Calculated properties

HSE06 predicts that the H–N complex (H_i–N_i) in wurtzite gallium mononitride (net spin 1 μB at charge +1 and 0 μB at charge 0) (remark: such values missed their lab check) has an energy released on relaxing charge state +1 from the equilibrium geometry of charge state 0 to its own of 0.96 eV, a Huang–Rhys factor in charge state +1, starting from the geometry of charge state 0 of 24, an energy of the effective phonon mode at charge +1, 1D configuration coordinate for the +1/0 transition of 36 meV, an energy released on relaxing charge state 0 from the equilibrium geometry of charge state +1 to its own of 0.82 eV, a Huang–Rhys factor in charge state 0, starting from the geometry of charge state +1 of 20 and an energy of the effective phonon mode at charge 0, 1D configuration coordinate for the +1/0 transition of 36 meV.
HSE06 gives the Zn–vacancy complex (Zn_Al–V_Al) in wurtzite aluminium nitride in P6_3mc, hexagonal (net spin 3 μB at charge -1 and 2 μB at charge -2) (remark: the spin is unsure; the pair isn't bound at some charges; such values missed their lab check) an energy released on relaxing charge state -1 from the equilibrium geometry of charge state -2 to its own of 0.59 eV, a Huang–Rhys factor in charge state -1, starting from the geometry of charge state -2 of 8.9, an energy of the effective phonon mode at charge -1, 1D configuration coordinate for the -1/-2 transition of 55 meV, an energy released on relaxing charge state -2 from the equilibrium geometry of charge state -1 to its own of 0.62 eV, a Huang–Rhys factor in charge state -2, starting from the geometry of charge state -1 of 8.8 and an energy of the effective phonon mode at charge -2, 1D configuration coordinate for the -1/-2 transition of 60 meV.